GGA-PBE predicts that GaGe8Si3 in P1 (close pair) (remark: doubtful) has an interaction energy of the pair (negative for attraction) of -0.064 eV. GGA-PBEsol gives NiPt7 in P4/mmm (far configuration) (remark: doubtful) an interaction energy of the pair (negative for attraction) of -0.147 eV. GGA-PBE predicts that Si8Ge7S in Cm (dopant pair: middle) (remark: doubtful: it includes the strain energy of another functional's geometry) has an interaction energy of the pair (negative for attraction) of 0.117 eV. revPBE gives Al5GeH18 in Cm (dopant pair: middle) (remark: doubtful: it includes the strain energy of another functional's geometry) an interaction energy of the pair (negative for attraction) of -0.404 eV. GGA-PBEsol predicts that Ge9Si11P in P1 (far configuration) (remark: doubtful) has an interaction energy of the pair (negative for attraction) of -0.093 eV. GGA-PBE predicts that Li8BC7 in P-1 (dopant pair: middle) (remark: doubtful: it includes the strain energy of another functional's geometry) has an interaction energy of the pair (negative for attraction) of -3.749 eV. GGA-PBE predicts that CdPd7Si4 in Cm (dopant pair: middle) (remark: doubtful: it includes the strain energy of another functional's geometry) has an interaction energy of the pair (negative for attraction) of -0.843 eV. SevenNet-0+D3(BJ) (machine-learned potential) predicts that a two-dimensional (2D) nanosheet of Sb4PTe5 (dopant pair: middle) has an interaction energy of the pair (negative for attraction) of -0.074 eV. PBE+D3(BJ) predicts that Sn2Pt2SbS7 in Cm (close pair) (remark: doubtful) has an interaction energy of the pair (negative for attraction) of 0.803 eV. GGA-PBEsol gives Ga7HgAs8 in Cm (short dopant–dopant distance) (remark: doubtful: it includes the strain energy of another functional's geometry) an interaction energy of the pair (negative for attraction) of 0.116 eV. MACE-MPA-0+D3(BJ) (machine-learned potential) predicts that In2Ga2Al2Sb5As in P3m1 (far configuration) has an interaction energy of the pair (negative for attraction) of -0.227 eV. LDA gives Si7Sb in Amm2 (dopant pair: middle) an interaction energy of the pair (negative for attraction) of 0.218 eV. revPBE+D3(BJ) gives In2Ga9GeAs12 in Cm (short dopant–dopant distance) (remark: doubtful: it includes the strain energy of another functional's geometry) an interaction energy of the pair (negative for attraction) of 0.096 eV. MACE-MPA-0 (machine-learned potential) predicts that Ge3Si8P in Cm (far pair) (remark: doubtful: the cells may differ in a second way, such as a distortion that only some of them made, so their differences needn't come from the stated change) has an interaction energy of the pair (negative for attraction) of -0.088 eV. CHGNet 0.3.0 (machine-learned potential) gives Y2TaNbO7N in P1 (dopant pair: middle) an interaction energy of the pair (negative for attraction) of 0.181 eV. GGA-PBE gives Ti6Si6C11As in Cm (short dopant–dopant distance) (remark: doubtful: it includes the strain energy of another functional's geometry) an interaction energy of the pair (negative for attraction) of -0.738 eV. r²SCAN predicts that Sn3Si15Ge16Sb2 in R3m (far configuration) (remark: doubtful: it includes the strain energy of another functional's geometry) has an interaction energy of the pair (negative for attraction) of -0.222 eV. r²SCAN gives Mg3Ni18Pt2B6 in Cm (far configuration) an interaction energy of the pair (negative for attraction) of 0.070 eV. PET-OMAD-S (machine-learned potential) gives Mo9B5P in C2/m (far configuration) an interaction energy of the pair (negative for attraction) of -0.149 eV. SCAN gives Al8As2PN5 in C222 (far configuration) (remark: doubtful: it includes the strain energy of another functional's geometry) an interaction energy of the pair (negative for attraction) of 0.498 eV. GFN1-xTB (tight binding) predicts that Ga8SbAs7 in P-4m2 (far pair) has an interaction energy of the pair (negative for attraction) of 0.021 eV. PET-MAD-S 1.6 (machine-learned potential) predicts that Sr8GaHg7 in Cmmm (dopant pair: middle) has an interaction energy of the pair (negative for attraction) of -0.002 eV. r²SCAN predicts that Hg9Zn9P2S16 in Cm (close pair) (remark: doubtful: the reference from which the result counts may be unsound) has an interaction energy of the pair (negative for attraction) of 0.253 eV. rVV10 predicts that Al2B12CN13 in P1 (short dopant–dopant distance) (remark: doubtful: the reference from which the result counts may be unsound) has an interaction energy of the pair (negative for attraction) of -1.126 eV. Tersoff (force field) predicts that a two-dimensional (2D) nanosheet of BC15 (dopant pair: middle) has an interaction energy of the pair (negative for attraction) of -0.001 eV. CHGNet 0.3.0 (machine-learned potential) predicts that Y6Sc6In3Si2N13 in Cm (short dopant–dopant distance) has an interaction energy of the pair (negative for attraction) of -1.831 eV. PET-OMat-S+D3(BJ) (machine-learned potential) predicts that CoRu7Ge4Si4 in P1 (short dopant–dopant distance) has an interaction energy of the pair (negative for attraction) of -0.059 eV. Tersoff (force field) gives a two-dimensional (2D) nanosheet of BC8 (dopant pair: middle) an interaction energy of the pair (negative for attraction) of -0.017 eV. PBE+D3(BJ) predicts that Hf4S5ClSe2 in Cm (short dopant–dopant distance) has an interaction energy of the pair (negative for attraction) of 0.011 eV. PET-OMat-S (machine-learned potential) gives Si6CN7 in P3 (far configuration) an interaction energy of the pair (negative for attraction) of -0.536 eV. r2SCAN+SOC gives Mg2Cd4Zn4TeS9 in Cm (short dopant–dopant distance) (remark: doubtful: it includes the strain energy of another functional's geometry) an interaction energy of the pair (negative for attraction) of -1.003 eV. PET-OMat-S+D3(BJ) (machine-learned potential) predicts that Na8CdSb3 in P-6 (far configuration) has an interaction energy of the pair (negative for attraction) of 0.097 eV.